At the PET-OMat-S (machine-learned potential) level, FeCuSi (#194) (remark: not the ground state) shows a lowest q = 0 optical phonon frequency ν_opt (minus sign if imaginary) of 72.25 1/cm.
According to PET-OMat-S (machine-learned potential), Sr4BaS5 (I4/mmm) has a lowest q = 0 optical phonon frequency ν_opt (minus sign if imaginary) of 46.82 1/cm.
At the PET-OMat-S (machine-learned potential) level, Ta7Cu6 (R-3m) shows a lowest q = 0 optical phonon frequency ν_opt (minus sign if imaginary) of 67.33 1/cm.
At the r²SCAN+D3(BJ) level, trigonal Se shows a lowest q = 0 optical phonon frequency ν_opt (minus sign if imaginary) of 107.0 1/cm.
According to PET-MAD-S 1.6 (machine-learned potential), SnCd4Se2Te3 (#160) has a lowest q = 0 optical phonon frequency ν_opt (minus sign if imaginary) of 31.67 1/cm.
At the EAM (force field) level, Pd3Cu4 (Immm) (remark: doubtful: it relaxed to a cell whose proportions differ from the given one's by over 8%) shows a lowest q = 0 optical phonon frequency ν_opt (minus sign if imaginary) of 47.72 1/cm.
According to SevenNet-l3i5 (machine-learned potential), FeAlSe3 (#36) (remark: doubtful: it relaxed to a cell whose proportions differ from the given one's by over 8%) has a lowest q = 0 optical phonon frequency ν_opt (minus sign if imaginary) of 56.64 1/cm.
At the Stillinger-Weber (force field) level, Cd3Zn3S2Te4 (Pm) shows a lowest q = 0 optical phonon frequency ν_opt (minus sign if imaginary) of 50.78 1/cm.
According to MACE-MPA-0 (machine-learned potential), Ta5Mn2 (C2/m) has a lowest q = 0 optical phonon frequency ν_opt (minus sign if imaginary) of 89.42 1/cm.
According to MACE-MPA-0 (machine-learned potential), SrPtSn (#198) has a lowest q = 0 optical phonon frequency ν_opt (minus sign if imaginary) of 34.36 1/cm.
According to MACE-MPA-0 (machine-learned potential), LiCa5Hg5Sn (Imm2) has a lowest q = 0 optical phonon frequency ν_opt (minus sign if imaginary) of 28.41 1/cm.
At the MACE-MPA-0 (machine-learned potential) level, CaMgSn2Al (#119) shows a lowest q = 0 optical phonon frequency ν_opt (minus sign if imaginary) of 39.63 1/cm.
According to PET-OMat-S (machine-learned potential), AuBSe2 (#122) has a lowest q = 0 optical phonon frequency ν_opt (minus sign if imaginary) of -30.63 1/cm.
At the SevenNet-0 (machine-learned potential) level, CdSr2MoO5 (#71) (remark: doubtful: it relaxed to a cell whose proportions differ from the given one's by over 8%) shows a lowest q = 0 optical phonon frequency ν_opt (minus sign if imaginary) of -209.4 1/cm.
According to EAM (force field), W5Mo7 (#10) has a lowest q = 0 optical phonon frequency ν_opt (minus sign if imaginary) of 112.7 1/cm.
At the r2SCAN meta-GGA level, HfPd2In (#123) shows a lowest q = 0 optical phonon frequency ν_opt (minus sign if imaginary) of 84.50 1/cm.
According to SevenNet-l3i5 (machine-learned potential), BaTiAs2 (#194) has a lowest q = 0 optical phonon frequency ν_opt (minus sign if imaginary) of 51.97 1/cm.
At the DFT-LDA level, Ru3Ge (#194) shows a lowest q = 0 optical phonon frequency ν_opt (minus sign if imaginary) of -116.7 1/cm.
At the rVV10 level, XeF4 (I4/m) shows a lowest q = 0 optical phonon frequency ν_opt (minus sign if imaginary) of 133.1 1/cm.
At the MACE-MPA-0 (machine-learned potential) level, KAl2TaO6 (R-3) shows a lowest q = 0 optical phonon frequency ν_opt (minus sign if imaginary) of -144.3 1/cm.
At the MACE-MPA-0 (machine-learned potential) level, BaGa2SnO6 (#123) shows a lowest q = 0 optical phonon frequency ν_opt (minus sign if imaginary) of -170.2 1/cm.
At the GGA-PBEsol level, BaRu2AsP (I4mm) shows a lowest q = 0 optical phonon frequency ν_opt (minus sign if imaginary) of 82.07 1/cm.
According to HSE06 hybrid DFT, MgIr2Sn2 (#164) has a lowest q = 0 optical phonon frequency ν_opt (minus sign if imaginary) of 81.58 1/cm.
According to r2SCAN meta-GGA, Al4P3As (#160) (on the lattice of Ga4P3As) has a lowest q = 0 optical phonon frequency ν_opt (minus sign if imaginary) of 73.80 1/cm, a mean high-frequency relative permittivity of 7.514, a polarization-averaged long-wavelength refractive index of 2.741 and a double refraction (ne − no) of 0.001.